## InGaZnO4 (R3m) with As on 11.1% of the Ga sites (1.4×10²¹ cm⁻³), crystal with Ga and Zn in separate layers, periodic array of neutral dopants, at the undoped r2SCAN lattice, site symmetry m, no spin-orbit coupling
r2SCAN meta-GGA results
remark: not checked against measurements; another form is close in energy, and other methods may prefer it
mean energy of the As p level in the conduction band (above the valence band edge): 4.43 eV
bottom of the As p level in the conduction band (above the valence band edge): 4.28 eV
top of the As p level in the conduction band (above the valence band edge): 4.73 eV
filling of the As p level in the conduction band: 0.0 %
share on As of the As p level in the conduction band: 33 %